## monoclinic Cd5S3Se2 (space group Cm)
PBE results
unit-cell edge length a: 14.15 Å
unit-cell edge length b: 4.266 Å
unit cell dimension c: 10.45 Å
ρ_calc: 4.939 g/cm3
avg. NN distance r_NN: 2.589 Å
β angle of the conventional unit cell: 119.6 deg

## monoclinic Hf5C2N3 (space group C2/m)
LDA results
ΔE_f: -2.0 eV/atom